Simulation summary

aqueous-phase scission of the germanium–oxygen bond in GeCl₂(OH)-OGeH₃ (a molecular model for GeO₂) by HCl, associative mechanism, 3 additional explicit waters, preformed etchant complex at 1 mol/L by ωB97M-V/SMD//B3LYP-D4 (remark: this method missed its lab check) → electronic energy of the product complex relative to the separated reactants -22.2 kJ/mol
Si–N bond-breaking reaction between H₂F₃⁻ and a cluster mimicking silicon nitride (Si(NH₂)₃-N(SiH₃)₂) under aqueous conditions, 1 M etchant, 3 more waters treated explicitly, associative channel by ωB97M-V/SMD//B3LYP-D4 (remark: this method missed its lab check) → electronic energy of the product complex relative to the separated reactants -156.7 kJ/mol
Si–N bond-breaking reaction between OH⁻ and a cluster mimicking silicon nitride (Si(OH)₃-NHSiH₃) under aqueous conditions, 1 M etchant, 3 more waters treated explicitly, associative channel by ωB97M-V/SMD//B3LYP-D4 (remark: this method missed its lab check) → electronic energy of the product complex relative to the separated reactants -107.8 kJ/mol
the aqueous cleavage of the Si-O bond of Si(OH)3-OH by HF, 2 further explicit waters, etchant at 1 mol/L, associative path by ωB97M-V/SMD//B3LYP-D4 (remark: this method missed its lab check) → electronic energy of the product complex relative to the separated reactants -63.0 kJ/mol
H₂SO₄-assisted hydrolysis of the Si–O bond in the SiO₂ cluster model Si(OH)F₂-OSiH₃ in aqueous solution, associative mechanism, 3 additional explicit waters, preformed etchant complex at 1 mol/L by ωB97M-V/SMD//B3LYP-D4 (remark: this method missed its lab check) → electronic energy of the product complex relative to the separated reactants -21.9 kJ/mol
H₂O₂-mediated Ge–O bond scission in the GeO₂ model cluster Ge(OH)₂F-OGe(OH)₃ in water without cleavage of the etchant's O–O bond, 1 M etchant, 3 more waters treated explicitly, associative channel by ωB97M-V/SMD//B3LYP-D4 (remark: this method missed its lab check) → electronic energy of the product complex relative to the separated reactants -44.5 kJ/mol
HF₂⁻-mediated Sc–N bond scission in the ScN model cluster Sc(OH)₂(H₂O)-NHSc(OH)₂(H₂O) in water, 3 additional explicit water molecules, 1 M etchant, pathway in which the metal first binds the incoming group by ωB97M-V/SMD//B3LYP-D4 (remark: this method missed its lab check; includes the metal's uptake of water; the metal may hold too few waters; forms with a further bridge, which can be much lower, were left out) → electronic energy of the product complex relative to the separated reactants -264.0 kJ/mol
the aqueous cleavage of the B-O bond of B(OH)2-OSi(OH)3 (a cluster model of borosilicate glass) by HCl, 3 further explicit waters, etchant at 1 mol/L, its parts already together, associative path by ωB97M-V/SMD//B3LYP-D4 (remark: this method missed its lab check) → electronic energy of the product complex relative to the separated reactants 3.5 kJ/mol
Si–O bond-breaking reaction of H₃PO₄ with the titanium silicate cluster Si(OH)₃-OTi(OH)₃ in water, 1 M etchant, 3 more waters treated explicitly, associative channel by ωB97M-V/SMD//B3LYP-D4 (remark: this method missed its lab check; includes the metal's uptake of water; the metal may hold too few waters; forms with a further bridge, which can be much lower, were left out) → electronic energy of the product complex relative to the separated reactants -50.1 kJ/mol
aqueous Si-Si cleavage reaction between HF and the SiH₂(OH)-SiH₂SiH₃ cluster model of silicon, 1 M etchant, 3 more waters treated explicitly, associative channel by ωB97M-V/SMD//B3LYP-D4 (remark: this method missed its lab check) → electronic energy of the product complex relative to the separated reactants -146.2 kJ/mol
aqueous cleavage of the Si-H bond of Si(AsH2)(SiH3)(OH)-H (a cluster model of silicon with arsenic) by OH⁻, 1 M etchant, 3 more waters treated explicitly, associative channel by ωB97M-V/SMD//B3LYP-D4 (remark: this method missed its lab check) → electronic energy of the product complex relative to the separated reactants -129.1 kJ/mol
wet-etch reaction in which aqueous F⁻ breaks the Si-Si bond of silicon modeled as a Si(SiH₃)₂(OH)-SiH₃ cluster, no further explicit waters, etchant at 1 mol/L, associative path by ωB97M-V/SMD//B3LYP-D4 (remark: this method missed its lab check; with so few waters the separated reactants lie too high, so the etchant seems too reactive) → electronic energy of the product complex relative to the separated reactants -131.3 kJ/mol